3C-carborundum, nickel at the carbon position, q = +2, Ni displaced from the lattice site on relaxation, similar to a vacancy–interstitial complex / DFT-HSE06 (remark: from a small supercell, whose images affect the defect strongly) / Ni–C distance for the 3 nearest C atoms among the neighbors of Ni and of its initial site: 2.12 angstrom / Ni–C bond-stretching force constant k (3 closest C among the neighbours of Ni and of its original site): 4.3 eV/Å² / Ni–Si distance for the 3 nearest Si atoms among the neighbors of Ni and of its initial site: 2.12 angstrom / Ni–Si bond-stretching force constant k (3 closest Si among the neighbours of Ni and of its original site): 10.4 eV/Å² / d(Ni–Si) for the 4th closest Si atom among the neighbours of Ni and of its initial site: 3.40 angstrom / radial force constant for the 4th shortest Ni–Si contact (counting Si atoms neighbouring Ni or its unrelaxed site): -1.6 eV/Å²